DFT results

PBEsol ΔSCF on r2SCAN+rVV10 geometries gives an F atom (in F5Mo; bonded to Mo; accepting an H bond from O; one of 4 alike) of reacted MoF6 (split into F5MoO (with O from the slab, on Hf) and F (on Hf)) on monoclinic HfO2(001) hydroxylated to 7.6 bridged OH groups/nm² (coverage 0.95 per nm²) (remark: its lab check passed, but had no case like this; other products may be lower) a core-level F 1s binding energy (from the vacuum level of the adsorbate-free surface, calibrated to one measured line) of 690.64 eV.

PBEsol ΔSCF on r2SCAN+rVV10 geometries gives an F atom (bonded to Si of the surface) of reacted SF4 (split into F3S (on Ge) and F (on Si)) on (2×1)-reconstructed Si0.5Ge0.5(100) with each dimer atom capped by a single H (coverage 0.82 per nm²) (remark: its lab check passed, but had no case like this; one random arrangement of the alloy; other products may be lower) a core-level F 1s binding energy (from the vacuum level of the adsorbate-free surface, calibrated to one measured line) of 690.18 eV.